Relaxed structures from a DFT study of these cases, among others:
- the reaction 1/2 S2(g) → S(surface) on initially bare RuAl(110), after adsorbing 1.0 S per nm²
- the reaction S(g) → S(surface) on initially bare RuAl(110), after adsorbing 1.0 S per nm²
- the reaction H2S(g) → S(surface) + H2(g) on initially bare RuAl(110), after adsorbing 1.0 S per nm²
- the removal of one surface atom as Ru(g) on initially bare RuAl(110), after adsorbing 1.0 S per nm²
- the removal of one surface atom as Ru(g) on bare RuAl(110)
- the reaction 1/2 S2(g) → S(surface) on initially bare RuAl(110), after adsorbing 4.0 S per nm²
- the reaction S(g) → S(surface) on initially bare RuAl(110), after adsorbing 4.0 S per nm²
- the reaction H2S(g) → S(surface) + H2(g) on initially bare RuAl(110), after adsorbing 4.0 S per nm²

They can include metastable forms and reference structures, such as a clean host or a free molecule. Learned potentials proposed many of the starting structures, and made any amorphous part.

The surface at one coverage (Al32Ru32S, net moment 1.5 μB), relaxed in r2SCAN+rVV10 with the first 32 atoms held:
65
Lattice="11.9071 0 0 -5.9535 8.4196 0 0 0 26" pbc="T T F"
Al 1.488 0 2
Al 4.465 0 2
Al 7.442 0 2
Al 10.419 0 2
Ru 0 2.105 2
Ru 2.977 2.105 2
Ru 5.954 2.105 2
Ru 8.93 2.105 2
Al -1.488 4.21 2
Al 1.488 4.21 2
Al 4.465 4.21 2
Al 7.442 4.21 2
Ru -2.977 6.315 2
Ru 0 6.315 2
Ru 2.977 6.315 2
Ru 5.954 6.315 2
Ru 0 0 4.105
Ru 2.977 0 4.105
Ru 5.954 0 4.105
Ru 8.93 0 4.105
Al -1.488 2.105 4.105
Al 1.488 2.105 4.105
Al 4.465 2.105 4.105
Al 7.442 2.105 4.105
Ru -2.977 4.21 4.105
Ru 0 4.21 4.105
Ru 2.977 4.21 4.105
Ru 5.954 4.21 4.105
Al -4.465 6.315 4.105
Al -1.488 6.315 4.105
Al 1.488 6.315 4.105
Al 4.465 6.315 4.105
Ru 0 2.116 6.2
Ru 2.977 2.116 6.2
Ru 5.956 2.099 6.189
Ru 8.928 2.098 6.189
Al -1.514 4.21 6.159
Al 1.488 4.206 6.227
Al 4.491 4.21 6.158
Al 7.442 4.207 6.204
Ru -2.982 6.318 6.184
Ru 0.002 6.299 6.217
Ru 2.975 6.299 6.217
Ru 5.959 6.318 6.184
Al -4.465 8.419 6.182
Al -1.49 8.418 6.188
Al 1.488 8.417 6.189
Al 4.467 8.418 6.188
Ru 0.014 -0.001 8.284
Ru 5.952 0.044 8.288
Ru 8.932 0.044 8.288
Al -1.469 2.095 8.29
Al 1.488 2.078 8.261
Al 4.446 2.094 8.29
Al 7.442 2.157 8.293
Ru -2.931 4.21 8.288
Ru 5.907 4.21 8.288
Al 7.442 6.278 8.289
Al -1.509 6.352 8.269
Al 1.488 6.409 8.296
Al 4.486 6.352 8.269
Ru -2.991 8.419 8.284
Ru -0.044 4.203 8.37
Ru 3.022 4.203 8.37
S 1.489 4.68 9.961

The surface at one coverage (Al32Ru32S4, net moment 2.6 μB), relaxed in r2SCAN+rVV10 with the first 32 atoms held:
68
Lattice="11.9071 0 0 -5.9535 8.4196 0 0 0 26" pbc="T T F"
Al 1.488 0 2
Al 4.465 0 2
Al 7.442 0 2
Al 10.419 0 2
Ru 0 2.105 2
Ru 2.977 2.105 2
Ru 5.954 2.105 2
Ru 8.93 2.105 2
Al -1.488 4.21 2
Al 1.488 4.21 2
Al 4.465 4.21 2
Al 7.442 4.21 2
Ru -2.977 6.315 2
Ru 0 6.315 2
Ru 2.977 6.315 2
Ru 5.954 6.315 2
Ru 0 0 4.105
Ru 2.977 0 4.105
Ru 5.954 0 4.105
Ru 8.93 0 4.105
Al -1.488 2.105 4.105
Al 1.488 2.105 4.105
Al 4.465 2.105 4.105
Al 7.442 2.105 4.105
Ru -2.977 4.21 4.105
Ru 0 4.21 4.105
Ru 2.977 4.21 4.105
Ru 5.954 4.21 4.105
Al -4.465 6.315 4.105
Al -1.488 6.315 4.105
Al 1.488 6.315 4.105
Al 4.465 6.315 4.105
Al -1.489 4.215 6.132
Al 4.465 4.215 6.132
Al -1.488 8.414 6.131
Al 4.465 8.414 6.131
Al 1.488 0.005 6.216
Al 7.442 0.005 6.216
Ru -0.002 2.105 6.195
Ru 2.978 2.105 6.195
Ru 5.952 2.105 6.194
Ru 8.931 2.105 6.194
Al 1.488 4.205 6.216
Al 7.442 4.205 6.216
Ru -2.988 6.315 6.229
Ru 0.011 6.314 6.229
Ru 2.966 6.315 6.229
Ru 5.965 6.315 6.229
Al 1.488 2.105 8.211
Al 7.442 2.104 8.21
Al 4.467 2.106 8.29
Al 10.417 2.106 8.29
Al -4.465 6.318 8.311
Al -1.488 6.314 8.27
Al 1.488 6.311 8.309
Al 4.465 6.314 8.27
Ru 3.034 0.032 8.362
Ru 5.898 0.03 8.361
Ru 8.986 0.031 8.361
Ru 11.851 0.032 8.362
Ru -2.922 4.178 8.362
Ru -0.056 4.177 8.362
Ru 3.033 4.177 8.362
Ru 5.899 4.178 8.362
S 1.488 4.556 9.98
S 7.442 4.572 9.98
S -4.465 8.08 9.978
S 1.488 8.06 9.977

The surface at one coverage (Al32Ru32S8, net moment 2.9 μB), relaxed in r2SCAN+rVV10 with the first 32 atoms held:
72
Lattice="11.9071 0 0 -5.9535 8.4196 0 0 0 26" pbc="T T F"
Al 1.488 0 2
Al 4.465 0 2
Al 7.442 0 2
Al 10.419 0 2
Ru 0 2.105 2
Ru 2.977 2.105 2
Ru 5.954 2.105 2
Ru 8.93 2.105 2
Al -1.488 4.21 2
Al 1.488 4.21 2
Al 4.465 4.21 2
Al 7.442 4.21 2
Ru -2.977 6.315 2
Ru 0 6.315 2
Ru 2.977 6.315 2
Ru 5.954 6.315 2
Ru 0 0 4.105
Ru 2.977 0 4.105
Ru 5.954 0 4.105
Ru 8.93 0 4.105
Al -1.488 2.105 4.105
Al 1.488 2.105 4.105
Al 4.465 2.105 4.105
Al 7.442 2.105 4.105
Ru -2.977 4.21 4.105
Ru 0 4.21 4.105
Ru 2.977 4.21 4.105
Ru 5.954 4.21 4.105
Al -4.465 6.315 4.105
Al -1.488 6.315 4.105
Al 1.488 6.315 4.105
Al 4.465 6.315 4.105
Al 1.488 0 6.168
Al 4.465 0 6.168
Al 7.442 0 6.168
Al 10.419 0 6.168
Ru 0 2.105 6.23
Ru 2.977 2.105 6.23
Ru 5.954 2.105 6.23
Ru 8.93 2.105 6.23
Al -1.488 4.21 6.168
Al 1.488 4.21 6.168
Al 4.465 4.21 6.168
Al 7.442 4.21 6.168
Ru -2.977 6.315 6.23
Ru 0 6.315 6.23
Ru 2.977 6.315 6.23
Ru 5.954 6.315 6.23
Al 1.488 2.12 8.249
Al 4.465 2.09 8.249
Al 7.442 2.12 8.249
Al 10.419 2.09 8.249
Al -4.465 6.329 8.249
Al -1.488 6.3 8.249
Al 1.488 6.329 8.249
Al 4.465 6.3 8.249
Ru 0 0 8.429
Ru 2.977 0 8.429
Ru 5.954 0 8.429
Ru 8.93 0 8.429
Ru -2.977 4.21 8.429
Ru 0 4.21 8.429
Ru 2.977 4.21 8.429
Ru 5.954 4.21 8.429
S 1.489 0.651 10.08
S 7.442 0.651 10.08
S -1.488 3.558 10.08
S 4.465 3.558 10.08
S 1.489 4.861 10.08
S 7.442 4.861 10.08
S -1.488 7.768 10.08
S 4.465 7.768 10.08

The surface at one coverage (Al32Ru32S12, net moment 0.1 μB), relaxed in r2SCAN+rVV10 with the first 32 atoms held:
76
Lattice="11.9071 0 0 -5.9535 8.4196 0 0 0 26" pbc="T T F"
Al 1.488 0 2
Al 4.465 0 2
Al 7.442 0 2
Al 10.419 0 2
Ru 0 2.105 2
Ru 2.977 2.105 2
Ru 5.954 2.105 2
Ru 8.93 2.105 2
Al -1.488 4.21 2
Al 1.488 4.21 2
Al 4.465 4.21 2
Al 7.442 4.21 2
Ru -2.977 6.315 2
Ru 0 6.315 2
Ru 2.977 6.315 2
Ru 5.954 6.315 2
Ru 0 0 4.105
Ru 2.977 0 4.105
Ru 5.954 0 4.105
Ru 8.93 0 4.105
Al -1.488 2.105 4.105
Al 1.488 2.105 4.105
Al 4.465 2.105 4.105
Al 7.442 2.105 4.105
Ru -2.977 4.21 4.105
Ru 0 4.21 4.105
Ru 2.977 4.21 4.105
Ru 5.954 4.21 4.105
Al -4.465 6.315 4.105
Al -1.488 6.315 4.105
Al 1.488 6.315 4.105
Al 4.465 6.315 4.105
Al 7.449 4.201 6.036
Al 1.465 0.061 6.116
Al 10.434 0.063 6.132
Al 4.49 4.148 6.13
Al -1.511 4.225 6.15
Al 1.5 8.343 6.127
Ru -0.002 2.143 6.216
Ru 2.981 2.116 6.212
Al 1.496 4.221 6.17
Ru 0.001 6.301 6.24
Al -1.499 8.406 6.17
Ru 5.994 2.031 6.332
Ru 8.905 2.104 6.293
Ru 3.035 6.29 6.33
Ru -3.046 6.354 6.308
Ru 5.933 6.29 6.371
S 7.484 2.238 8.08
S 7.454 6.125 8.124
Al 1.513 2.2 8.24
S 4.348 6.702 8.194
Ru 8.846 0.1 8.315
Al -1.368 1.954 8.278
Al 4.335 1.99 8.282
Ru 6.069 4.141 8.287
Ru -3.036 4.296 8.299
Al 1.431 6.244 8.333
Al -1.436 6.304 8.276
Ru -5.852 8.279 8.334
Ru -0.059 4.188 8.429
Ru 3.055 4.242 8.398
Ru -3.039 8.397 8.376
Ru 5.984 0.008 8.46
S -1.673 3.45 10.034
S 4.627 3.45 9.995
S -1.571 7.779 10.032
S 1.491 0.852 10.094
S 1.495 4.399 10.057
S 1.567 7.753 10.108
Al 7.32 4.18 10.571
Al 9.124 1.179 10.745
Al 5.96 7.628 10.868
S 7.552 2.362 11.758
S 7.117 6.001 11.764
S 10.389 0.064 12.151

The surface at one coverage (Al32Ru32S16, net moment 0.1 μB), relaxed in r2SCAN+rVV10 with the first 32 atoms held:
80
Lattice="11.9071 0 0 -5.9535 8.4196 0 0 0 26" pbc="T T F"
Al 1.488 0 2
Al 4.465 0 2
Al 7.442 0 2
Al 10.419 0 2
Ru 0 2.105 2
Ru 2.977 2.105 2
Ru 5.954 2.105 2
Ru 8.93 2.105 2
Al -1.488 4.21 2
Al 1.488 4.21 2
Al 4.465 4.21 2
Al 7.442 4.21 2
Ru -2.977 6.315 2
Ru 0 6.315 2
Ru 2.977 6.315 2
Ru 5.954 6.315 2
Ru 0 0 4.105
Ru 2.977 0 4.105
Ru 5.954 0 4.105
Ru 8.93 0 4.105
Al -1.488 2.105 4.105
Al 1.488 2.105 4.105
Al 4.465 2.105 4.105
Al 7.442 2.105 4.105
Ru -2.977 4.21 4.105
Ru 0 4.21 4.105
Ru 2.977 4.21 4.105
Ru 5.954 4.21 4.105
Al -4.465 6.315 4.105
Al -1.488 6.315 4.105
Al 1.488 6.315 4.105
Al 4.465 6.315 4.105
Al -1.464 4.182 6.009
Al -1.498 8.412 6.04
Al 7.436 0.065 6.122
Al 1.505 4.254 6.067
Al 4.418 4.285 6.102
Al 4.462 8.353 6.123
Al 1.492 0.008 6.214
Al 7.443 4.179 6.218
Ru 6.006 6.284 6.229
Ru 0.036 2.115 6.336
Ru 5.913 2.132 6.312
Ru 8.97 2.149 6.314
Ru -2.968 6.307 6.287
Ru 2.901 6.347 6.299
Ru 3.004 2.093 6.393
Ru -0.07 6.244 6.39
S 10.416 1.835 8.049
S 1.543 3.051 8.008
S 4.553 1.842 8.173
S 1.545 6.408 8.227
S -1.64 6.579 8.187
Ru -0.037 8.3 8.22
Al 4.641 6.42 8.269
Ru 2.943 8.351 8.32
Ru 0.027 0.113 8.366
Al 7.429 2.03 8.351
Ru 5.616 3.956 8.442
Ru -2.191 4.372 8.361
Ru 7.427 6.099 8.373
Ru 3.04 0.01 8.461
S 7.662 4.214 9.557
Ru 1.585 4.609 9.783
S -4.53 7.718 9.901
S 3.928 4.987 10.003
S -0.736 4.076 10.216
S 8.492 1.33 10.41
Al -0.128 1.833 10.528
Al 6.574 0.102 10.591
Al 3.484 7.512 10.674
Al 3.201 0.96 11.141
Al 5.712 3.848 11.056
S 1.795 2.737 11.362
S 1.537 6.564 11.464
S 5.309 1.686 11.778
S 10.992 0.123 12.061
Al -5.014 7.157 12.179
S 6.353 5.095 12.74
S -3.105 7.99 12.845
